Simulation summary

With a dielectric-dependent hybrid+SOC, we obtain for the LaₓBi₁₋ₓLuO₃ (x = 0.5)/SrₓPb₁₋ₓZrO₃ (x = 0.5) heterojunction (substrate: La₀.₅Bi₀.₅LuO₃(001)) (remark: this method failed a lab check: barrier for electrons) a barrier height for electrons going from La₀.₅Bi₀.₅LuO₃ to Sr₀.₅Pb₀.₅ZrO₃ of 0.665 eV. Calculations on Si0.5625Ge0.4375/Si0.40625Ge0.59375 on Ge(001) with HSE06+SOC yield a barrier height for electrons going from Si₀.₅₆₂₅Ge₀.₄₃₇₅ to Si₀.₄₀₆₂₅Ge₀.₅₉₃₇₅ of 0.151 eV, a barrier height for holes going from Si₀.₅₆₂₅Ge₀.₄₃₇₅ to Si₀.₄₀₆₂₅Ge₀.₅₉₃₇₅ of -0.080 eV, a calculated bandgap of Si₀.₅₆₂₅Ge₀.₄₃₇₅ of 0.640 eV and a calculated bandgap of Si₀.₄₀₆₂₅Ge₀.₅₉₃₇₅ of 0.710 eV. Calculations on AgTaO3/Sr0.5Ca0.5Hf0.5Sn0.5O3 on AgTaO3(001) with a dielectric-dependent hybrid+SOC (remark: this method failed a lab check: barrier for electrons) yield a barrier height for electrons going from AgTaO₃ to Sr₀.₅Ca₀.₅Hf₀.₅Sn₀.₅O₃ of 2.461 eV. Calculations on the KTaO₃/KNbO₃ heterojunction (substrate: LaGaO₃(001)) with a dielectric-dependent hybrid+SOC (remark: this method failed a lab check: barrier for electrons) yield a barrier height for electrons going from KTaO₃ to KNbO₃ of -0.673 eV. Calculations on the AlAs₁₋ₓSbₓ (x = 0.5625)/InₓAl₁₋ₓAs (x = 0.6875) heterojunction (substrate: In₀.₈₁₂₅Al₀.₁₈₇₅As(001)) with HSE06+SOC yield a barrier height for electrons going from AlAs₀.₄₃₇₅Sb₀.₅₆₂₅ to In₀.₆₈₇₅Al₀.₃₁₂₅As of -0.687 eV, a barrier height for holes going from AlAs₀.₄₃₇₅Sb₀.₅₆₂₅ to In₀.₆₈₇₅Al₀.₃₁₂₅As of 0.140 eV, a calculated bandgap of AlAs₀.₄₃₇₅Sb₀.₅₆₂₅ of 1.440 eV and a calculated bandgap of In₀.₆₈₇₅Al₀.₃₁₂₅As of 0.894 eV. Calculations on In0.1875Ga0.8125As0.8125Sb0.1875/GaAs0.625Sb0.375 on AlP0.4375Sb0.5625(001) with HSE06+SOC yield a barrier height for electrons going from In₀.₁₈₇₅Ga₀.₈₁₂₅As₀.₈₁₂₅Sb₀.₁₈₇₅ to GaAs₀.₆₂₅Sb₀.₃₇₅ of 0.225 eV, a barrier height for holes going from In₀.₁₈₇₅Ga₀.₈₁₂₅As₀.₈₁₂₅Sb₀.₁₈₇₅ to GaAs₀.₆₂₅Sb₀.₃₇₅ of -0.161 eV, a calculated bandgap of In₀.₁₈₇₅Ga₀.₈₁₂₅As₀.₈₁₂₅Sb₀.₁₈₇₅ of 0.630 eV and a calculated bandgap of GaAs₀.₆₂₅Sb₀.₃₇₅ of 0.693 eV. With HSE06+SOC, we obtain for the InP/InₓAl₁₋ₓP (x = 0.8125) heterojunction (substrate: InP(001)) a barrier height for electrons going from InP to In₀.₈₁₂₅Al₀.₁₈₇₅P of 0.250 eV, a barrier height for holes going from InP to In₀.₈₁₂₅Al₀.₁₈₇₅P of 0.041 eV, a calculated bandgap of InP of 1.384 eV and a calculated bandgap of In₀.₈₁₂₅Al₀.₁₈₇₅P of 1.676 eV. With HSE06+SOC, we obtain for the In₀.₂₅Ga₀.₇₅As₀.₆₂₅Sb₀.₃₇₅/GaAs₁₋ₓSbₓ (x = 0.375) heterojunction (substrate: InP(001)) a barrier height for electrons going from In₀.₂₅Ga₀.₇₅As₀.₆₂₅Sb₀.₃₇₅ to GaAs₀.₆₂₅Sb₀.₃₇₅ of 0.100 eV, a barrier height for holes going from In₀.₂₅Ga₀.₇₅As₀.₆₂₅Sb₀.₃₇₅ to GaAs₀.₆₂₅Sb₀.₃₇₅ of 0.041 eV, a calculated bandgap of In₀.₂₅Ga₀.₇₅As₀.₆₂₅Sb₀.₃₇₅ of 0.496 eV and a calculated bandgap of GaAs₀.₆₂₅Sb₀.₃₇₅ of 0.637 eV. Calculations on the ZnSe/HgₓMg₁₋ₓS (x = 0.3125) heterojunction (substrate: GaAs(110)) with HSE06+SOC yield a barrier height for electrons going from ZnSe to Hg₀.₃₁₂₅Mg₀.₆₈₇₅S of -0.442 eV, a barrier height for holes going from ZnSe to Hg₀.₃₁₂₅Mg₀.₆₈₇₅S of 0.715 eV, a calculated bandgap of ZnSe of 2.318 eV and a calculated bandgap of Hg₀.₃₁₂₅Mg₀.₆₈₇₅S of 2.590 eV. With HSE06+SOC, we obtain for the GaAs₁₋ₓPₓ (x = 0.875)/AlₓGa₁₋ₓP (x = 0.0625) heterojunction (substrate: GaP(001)) a barrier height for electrons going from GaAs₀.₁₂₅P₀.₈₇₅ to Al₀.₀₆₂₅Ga₀.₉₃₇₅P of -0.020 eV, a barrier height for holes going from GaAs₀.₁₂₅P₀.₈₇₅ to Al₀.₀₆₂₅Ga₀.₉₃₇₅P of 0.150 eV, a calculated bandgap of GaAs₀.₁₂₅P₀.₈₇₅ of 2.095 eV and a calculated bandgap of Al₀.₀₆₂₅Ga₀.₉₃₇₅P of 2.225 eV. With HSE06+SOC, we obtain for the AlₓGa₁₋ₓN (x = 0.9375)/AlₓGa₁₋ₓN (x = 0.5) heterojunction (substrate: AlN(0001)) a barrier height for electrons going from Al₀.₉₃₇₅Ga₀.₀₆₂₅N to Al₀.₅Ga₀.₅N of -0.681 eV, a calculated bandgap of Al₀.₉₃₇₅Ga₀.₀₆₂₅N of 5.474 eV and a calculated bandgap of Al₀.₅Ga₀.₅N of 4.367 eV. With HSE06+SOC, we obtain for the InₓGa₁₋ₓAs (x = 0.5625)/Al₀.₈₇₅Ga₀.₁₂₅As₀.₃₇₅Sb₀.₆₂₅ heterojunction (substrate: InAs(001)) a barrier height for electrons going from In₀.₅₆₂₅Ga₀.₄₃₇₅As to Al₀.₈₇₅Ga₀.₁₂₅As₀.₃₇₅Sb₀.₆₂₅ of 1.076 eV, a barrier height for holes going from In₀.₅₆₂₅Ga₀.₄₃₇₅As to Al₀.₈₇₅Ga₀.₁₂₅As₀.₃₇₅Sb₀.₆₂₅ of 0.053 eV, a calculated bandgap of In₀.₅₆₂₅Ga₀.₄₃₇₅As of 0.208 eV and a calculated bandgap of Al₀.₈₇₅Ga₀.₁₂₅As₀.₃₇₅Sb₀.₆₂₅ of 1.337 eV.